DFT results

PbTaS2 (P-6m2) by rev-vdW-DF2 => ρ_calc 8.61 g cm⁻³, signed distance to the hull of all other phases (positive above) -22 meV per atom, N(EF) 0.34 per eV per atom
Sr₃Ga₂N₄ (Pnna) by r2SCAN meta-GGA => ρ_calc 5.24 g cm⁻³, signed distance to the hull of all other phases (positive above) -9 meV per atom, crystal binding energy relative to isolated atoms 4.15 eV atom⁻¹ [measured: density 5.204 g/cm³ (orthorhombic, X-ray density)]
BaAg₂Te₂ (P3̄m1) by r²SCAN+rVV10 => ρ_calc 6.57 g cm⁻³, signed distance to the hull of all other phases (positive above) 36 meV per atom, crystal binding energy relative to isolated atoms 3.60 eV atom⁻¹
NaAlTe₂ (C2/c) by r²SCAN+rVV10 => ρ_calc 4.23 g cm⁻³, crystal binding energy relative to isolated atoms 3.28 eV atom⁻¹
barium metatitanate (P4bm) by r2SCAN meta-GGA => ρ_calc 5.96 g cm⁻³, crystal binding energy relative to isolated atoms 6.46 eV atom⁻¹ [measured: BaTiO3 (P4mm): density 6.01 g/cm³ (ceramic, sintered, made by direct writing, near full density)]
In₂Ga₂Si₃O₁₀ (Fdd2) by r2SCAN meta-GGA => ρ_calc 3.56 g cm⁻³, signed distance to the hull of all other phases (positive above) 67 meV per atom, crystal binding energy relative to isolated atoms 5.44 eV atom⁻¹
AgSe₂ (Pa3̄) by r2SCAN meta-GGA => ρ_calc 6.38 g cm⁻³, signed distance to the hull of all other phases (positive above) -22 meV per atom, crystal binding energy relative to isolated atoms 2.73 eV atom⁻¹, N(EF) 0.50 per eV per atom
PaPS (P21/c) by r²SCAN+rVV10 => ρ_calc 6.83 g cm⁻³, signed distance to the hull of all other phases (positive above) 134 meV per atom, crystal binding energy relative to isolated atoms 5.91 eV atom⁻¹
AgTaS2 (P63/mmc) by r2SCAN meta-GGA => ρ_calc 7.75 g cm⁻³, signed distance to the hull of all other phases (positive above) 18 meV per atom, crystal binding energy relative to isolated atoms 5.08 eV atom⁻¹, N(EF) 0.14 per eV per atom
Os₂HfSn (Fm3̄m) by DFT (PBE) => ρ_calc 16.50 g cm⁻³, signed distance to the hull of all other phases (positive above) 107 meV per atom, crystal binding energy relative to isolated atoms 6.82 eV atom⁻¹
ZrNiBe₄ (P6̄m2) by DFT (PBEsol) => ρ_calc 4.81 g cm⁻³, N(EF) 0.35 per eV per atom
MnFe₂As (P4/mmm) by r2SCAN meta-GGA => ρ_calc 7.71 g cm⁻³, crystal binding energy relative to isolated atoms 3.92 eV atom⁻¹, N(EF) 0.681 per eV per atom
AgScSe₂ (P6₃mc) by r²SCAN+rVV10 => ρ_calc 5.49 g cm⁻³, crystal binding energy relative to isolated atoms 4.44 eV atom⁻¹ [measured: AgScSe2 (orthorhombic, AgErSe2 type, P212121): density 5.33 g/cm³ (X-ray density)]
Li2CaMg2Tl5 (P4/mmm) by DFT (PBEsol) => ρ_calc 8.09 g cm⁻³, N(EF) 0.37 per eV per atom
TiO(C₂O₄) (Imm2) by r²SCAN+rVV10 => ρ_calc 2.50 g cm⁻³, signed distance to the hull of all other phases (positive above) 182 meV per atom, crystal binding energy relative to isolated atoms 6.19 eV atom⁻¹
YCoAl₂ (Cmcm) by r2SCAN meta-GGA => ρ_calc 4.75 g cm⁻³, signed distance to the hull of all other phases (positive above) 15 meV per atom, crystal binding energy relative to isolated atoms 4.50 eV atom⁻¹, N(EF) 0.73 per eV per atom
platinum dibismuthide (Fm3̄m) by DFT (PBEsol) => ρ_calc 13.16 g cm⁻³, N(EF) 0.38 per eV per atom [measured: PtBi2 (pyrite, Pa-3): density 13.526 g/cm³ (298 K)]
BaAl₃Sn (I4mm) by DFT (PBEsol) => ρ_calc 4.53 g cm⁻³, N(EF) 0.37 per eV per atom
GdMn₂B₆ (Immm) by r2SCAN meta-GGA => ρ_calc 6.66 g cm⁻³, signed distance to the hull of all other phases (positive above) 6 meV per atom, crystal binding energy relative to isolated atoms 5.85 eV atom⁻¹, N(EF) 0.21 per eV per atom
Na₂PtH₂ (Immm) by r2SCAN meta-GGA => ρ_calc 5.85 g cm⁻³, signed distance to the hull of all other phases (positive above) 9 meV per atom, crystal binding energy relative to isolated atoms 2.87 eV atom⁻¹, N(EF) 0.10 per eV per atom
ordered Zr₂.₅Ti₀.₅Te (C2) by r2SCAN meta-GGA => ρ_calc 7.08 g cm⁻³, signed distance to the hull of all other phases (positive above) 45 meV per atom, crystal binding energy relative to isolated atoms 5.23 eV atom⁻¹, N(EF) 0.73 per eV per atom
NaTh₂N₃ (Immm) by DFT (PBEsol) => ρ_calc 8.76 g cm⁻³
K2AuSb (Cmcm) by r²SCAN+rVV10 => ρ_calc 5.02 g cm⁻³, signed distance to the hull of all other phases (positive above) -37 meV per atom, crystal binding energy relative to isolated atoms 2.70 eV atom⁻¹
NaNbO3 (R3m) by r²SCAN+rVV10 => ρ_calc 4.40 g cm⁻³, signed distance to the hull of all other phases (positive above) 28 meV per atom, crystal binding energy relative to isolated atoms 6.04 eV atom⁻¹ [measured: NaNbO3 (orthorhombic, Pbcm): density 4.55 g/cm³]
Rh2SiP2 (P63/mmc) by r2SCAN meta-GGA => ρ_calc 6.53 g cm⁻³, signed distance to the hull of all other phases (positive above) 399 meV per atom, crystal binding energy relative to isolated atoms 4.85 eV atom⁻¹, N(EF) 0.42 per eV per atom
USnTe (P4/nmm) by r²SCAN+rVV10 => ρ_calc 9.46 g cm⁻³, signed distance to the hull of all other phases (positive above) -11 meV per atom, crystal binding energy relative to isolated atoms 4.74 eV atom⁻¹, N(EF) 0.94 per eV per atom [measured: density 9.7 g/cm³ (tetragonal, calculated from X-ray cell)]
IrOsO₄ (I4₁md) by r2SCAN meta-GGA => ρ_calc 11.61 g cm⁻³, crystal binding energy relative to isolated atoms 5.46 eV atom⁻¹, N(EF) 0.353 per eV per atom
ordered Ba₀.₅Sr₀.₅NiO₃ (P6̄m2) by r²SCAN+U+rVV10 => ρ_calc 5.87 g cm⁻³, signed distance to the hull of all other phases (positive above) 21 meV per atom
KNaSiF6 (F-43m) by r²SCAN+rVV10 => ρ_calc 2.78 g cm⁻³, signed distance to the hull of all other phases (positive above) 19 meV per atom, crystal binding energy relative to isolated atoms 4.76 eV atom⁻¹
NaH₂S(SeH) (Cc) by rev-vdW-DF2 => ρ_calc 2.06 g cm⁻³, signed distance to the hull of all other phases (positive above) 26 meV per atom
LiPdCu (Cmmm) by DFT (PBE) => ρ_calc 7.41 g cm⁻³, signed distance to the hull of all other phases (positive above) 17 meV per atom, crystal binding energy relative to isolated atoms 3.22 eV atom⁻¹, N(EF) 0.24 per eV per atom
ZnSi₃P₄ (P2/m) by r²SCAN+rVV10 => ρ_calc 2.73 g cm⁻³, signed distance to the hull of all other phases (positive above) 106 meV per atom, crystal binding energy relative to isolated atoms 3.97 eV atom⁻¹